Simulation summary

Crystal & System & Method & Remark & Thermochemical threshold energy at 0 K [eV] \\
\hline
gas-phase dissociative ionization e⁻ + CHCl=CHCl → CHCl⁺ + CHCl + 2 e⁻ & parent molecule: (Z)-1,2-dichloroethylene & ωB97M-V//ωB97X-D3(BJ) & a ground state's spin is unsure & 15.63 \\